DFT results

At the r2SCAN level, manganese at the coincidence-lattice interface of copper (111) with the titanium-terminated (111) face of TiN (most stable site, solute coverage 1 atom per 0.66 nm², 4:3 coincidence cell, 30° rotation, TiN strained -2.4% and -2.4%) (remark: an idealized interface, with no sites tried inside the TiN) shows a shortest Mn-Cu distance from the solute of 2.53 Å, a Bader charge of the Mn solute of 0.69 e, a Hirshfeld magnetic moment of the Mn solute of 3.84 μB and a Voronoi volume of the Mn solute of 11.9 Å³.

According to r2SCAN, monoclinic (P21/c) ZrO₂ with Gd on 6.25% and Ga on 6.25% of cation sites and compensating vacancies on 3.12% of O sites (fully relaxed Zr₂₈Gd₂Ga₂O₆₂ supercell, one special quasi-random structure) (remark: not checked against measurements) has an energy relative to the polar Pca21 phase of -30.0 meV per formula unit.

At the ωB97M-V//ωB97X-D3(BJ) level, the gas-phase reaction MoO2Br2 + Si(OH)(CH3)(OSiH3)2 → MoO2(OSi(CH3)(OSiH3)2)Br + HBr (second reactant: a molecular model of a silanol beside a methyl; surface modeled: a low-k organosilicate) (remark: not checked against measurements) shows a reaction enthalpy at 298 K of -6.1 kJ/mol, a Gibbs energy of reaction at 100 °C and 1 bar of 15.0 kJ/mol, a Gibbs energy of reaction at 200 °C and 1 bar of 20.9 kJ/mol, a Gibbs energy of reaction at 300 °C and 1 bar of 26.7 kJ/mol and a Gibbs energy of reaction at 400 °C and 1 bar of 32.5 kJ/mol.

According to binary-encounter-Bethe (BEB) theory on Hartree-Fock orbitals with an ωB97M-V threshold, gaseous GeMe(OH)2 (name: dihydroxo(methyl)germanium) (remark: not checked against measurements) has a total electron-impact ionization cross section at 10 eV of 0.229 Å², a total electron-impact ionization cross section at 12 eV of 0.454 Å², a total electron-impact ionization cross section at 15 eV of 1.05 Å², a total electron-impact ionization cross section at 20 eV of 2.94 Å², a total electron-impact ionization cross section at 30 eV of 5.96 Å² and a total electron-impact ionization cross section at 50 eV of 8.61 Å².

At the collision-limit rate theory on ωB97M-V//ωB97X-D3(BJ) level, the gas-phase ligand exchange CoCp2 + AlCl3 → CoCpCl + AlCpCl2 (remark: not checked against measurements; no saddle was found, and the real rate may be far lower; needs a change of spin, so may be far slower) shows a log10 of an upper bound on the reaction probability per collision (100 °C, quartet path, high-pressure limit) of -4.1, a log10 of an upper bound on the reaction probability per collision (200 °C, quartet path, high-pressure limit) of -2.8, a log10 of an upper bound on the reaction probability per collision (300 °C, quartet path, high-pressure limit) of -2.0 and a log10 of an upper bound on the reaction probability per collision (400 °C, quartet path, high-pressure limit) of -1.4.

At the PBEsol on HSE06 geometries level, the zinc vacancy paired with substitutional silicon on the gallium site in IGZO (P2/m, #10) (Ga and Zn ordered in rows, charge 0, spin 1/2, about C1 symmetry, nucleus: O with 2 Ga at 1.87 to 2.18 Å and 2 Zn at 2.01 to 2.03 Å, 2.54 Å from the atom with the most spin) (remark: this charge is never the stable one) shows an isotropic ¹⁷O hyperfine coupling a of -4.43 MHz, an axial ¹⁷O hyperfine coupling b (A∥ = a + 2b) of -15.8 MHz, a quadrupole coupling eQVzz/h of ¹⁷O of -2.64 MHz and a net spin on the atom (in its Voronoi cell) of 0.095 electrons.

According to PBEsol + non-self-consistent spin-orbit coupling on rescaled r2SCAN geometries, a freestanding (111) thin film (t = 1.9 nm) of elemental silver (Fm3̄m, #225) (8-monolayer film, J ∥ [12̄1], 300 K) (remark: not checked against measurements) has a ballistic conductance per width of 20.9 G₀/nm, a ballistic conductance per cross-sectional area of 0.866 ×10¹⁵ S/m², a ratio to the bulk's ballistic conductance per area of 0.978 and a ratio to the bulk's conductivity (at the same constant relaxation time) of 0.947.

According to HSE06, Pt interstitial inside the layer of free-standing monolayer 2H-MoS₂ (remark: the same atoms are lower as another defect; such sites, shapes and spins missed their lab check) has a net spin moment (charge 0) of 2 μB, a distance from the Pt atom to its nearest neighbour, S (charge 0) of 2.28 Å, a Bader charge of the Pt atom (charge 0) of -0.11 e, a net spin moment (charge -1) of 1 μB, a distance from the Pt atom to its nearest neighbour, S (charge -1) of 2.26 Å and a Bader charge of the Pt atom (charge -1) of -0.01 e.

According to RPBE//r2SCAN+rVV10, the reaction MgBr2* → Mg vacancy + MgBr2(g) at a top Mg atom (originally bonded to 5 Cl) on (101̄4) MgCl₂ surface (simulation cell with a 1.56 nm² cross-section parallel to the surface) (remark: not checked against measurements) has a desorption energy of the etch product of 1.69 eV.

According to PBEsol, the band of the rock of NH2 bonded to Si (the 2nd highest in wavenumber of 3 such; one mode per cell) at the reacting site after the step N-H* + Hf(NEtMe)4 → N-Hf(NEtMe)3* + HNEtMe on β-Si3N4(0001) with 6.0 NH2 and 6.0 NH per nm² (1.5 nm² cell) (remark: not checked against measurements; the product may have lower forms; less sure, as it couples to atoms that were held) has an infrared intensity (per cell, field normal to the surface) of 1.5 km/mol.

According to r2SCAN, magnesium-doped ZrO₂ in the polar Pca2_1 phase, Mg on 3.12% of cation sites with compensating V_O on 1.56% of O sites ((001) film, biaxial strain ε = -3%, one quasi-random cation arrangement in a Zr₃₁MgO₆₃ cell) (remark: not checked against measurements) has a lattice constant a of 5.119 Å, a lattice constant b of 4.918 Å and a lattice constant c of 5.210 Å.

According to RPBE ΔSCF on r2SCAN+rVV10 geometries, a Mo atom (in Cl3Mo; bonded to 3 Cl, and to 3 Ru of the surface) of the adsorbed product of the step MoCl4* → MoCl3* + Cl* (earlier: MoCl5 dissociates at its bond to Cl) on bare Ru(0001) (coverage 0.99 per nm²) (remark: not checked against measurements; the product may have lower forms; less sure for a transition metal in a compound) has a core-level Mo 3d5/2 binding-energy shift (relative to Mo bonded to 6 C in gaseous hexacarbonylmolybdenum, after adding the adsorbate-free surface's work function) of -1.67 eV.